1. Dy-Ag-Al compound DyAg7Al5 (space group No. 44): r2SCAN rigidity modulus 43 GPa, Young's modulus 113 GPa
2. Ti-Cu compound Ti3Cu4 (space group No. 139): r2SCAN rigidity modulus 68 GPa, Young's modulus 177 GPa
3. BaMo(AsO4)2 (space group No. 12): r²SCAN+U rigidity modulus 33 GPa, Young's modulus 84 GPa
4. Th-Cu-Sn compound Th2Cu2Sn (space group No. 127): r2SCAN rigidity modulus 30 GPa, Young's modulus 82 GPa
5. Zr32GeTe31 (space group No. 8): r2SCAN rigidity modulus 49 GPa, Young's modulus 126 GPa
6. chalcopyrite AgInTe2: r2SCAN rigidity modulus 14 GPa, Young's modulus 38 GPa
7. Hf2Te3 (space group R-3): r2SCAN rigidity modulus 38 GPa, Young's modulus 94 GPa
8. Cs3TiTe3 (cesium titanium telluride) (space group No. 12): r²SCAN+rVV10 rigidity modulus 5 GPa, Young's modulus 14 GPa
9. Mo3B (molybdenum boride) (space group No. 63): r2SCAN rigidity modulus 118 GPa, Young's modulus 312 GPa
10. Ag2HgGeSeS3 (space group No. 7): r²SCAN+rVV10 rigidity modulus 12 GPa, Young's modulus 34 GPa
11. Ti-V-Pd compound Ti2VPd (space group No. 123): r2SCAN rigidity modulus 54 GPa, Young's modulus 143 GPa
12. Ca-Zr-Pd compound CaZrPd2 (space group No. 123): r2SCAN rigidity modulus 33 GPa, Young's modulus 87 GPa
13. CaMg3 (space group Fm-3m): r2SCAN rigidity modulus 19 GPa, Young's modulus 48 GPa
14. Sr4SnAs4 (strontium tin arsenide) (space group No. 218): r²SCAN+rVV10 rigidity modulus 24 GPa, Young's modulus 62 GPa
15. Y6Ir2O (space group P21/c): r2SCAN rigidity modulus 29 GPa, Young's modulus 76 GPa
16. Co-Ir compound Co3Ir7 (space group No. 12): r2SCAN rigidity modulus 173 GPa, Young's modulus 435 GPa
17. MnFe6Ga6 (space group Immm): r2SCAN rigidity modulus 69 GPa, Young's modulus 176 GPa
18. Sr2BN2I (space group No. 11): r2SCAN rigidity modulus 15 GPa, Young's modulus 40 GPa
19. ZrTa2Se6 (zirconium tantalum selenide) (space group No. 12): r²SCAN+D4 rigidity modulus 25 GPa, Young's modulus 61 GPa
20. Mn3Fe3Si2 (space group R3m): r2SCAN rigidity modulus 44 GPa, Young's modulus 120 GPa
21. Cu5Sc5O13 (copper scandium oxide) (space group No. 1): r2SCAN rigidity modulus 63 GPa, Young's modulus 165 GPa
22. Zr8O2N (space group No. 164): r2SCAN rigidity modulus 39 GPa, Young's modulus 107 GPa
23. PrAgAsP (space group No. 11): r²SCAN+rVV10 rigidity modulus 46 GPa, Young's modulus 115 GPa
24. LiMgZr (space group P4/nmm): r2SCAN rigidity modulus 23 GPa, Young's modulus 56 GPa